| Compound | Space group | System | Method | Result |
|---|---|---|---|---|
| HfWMo2N4 | P2/m | - | PET-MAD-S 1.6 (machine-learned potential) | cell volume per atom 10 Å^3/atom |
| BaSrO2 | P4/mmm | at 6 GPa | PET-OMAD-S (machine-learned potential) | cell volume per atom 18 Å^3/atom |
| cubic Cs2 I6 Sn1 | Fm-3m | +1% uniaxial strain along [111] | DFT-PBE | calculated energy gap 0.3 eV |
| Y4GaAlSb6 | Pm | - | DFT-r2SCAN | cell volume per atom 30 Å^3/atom |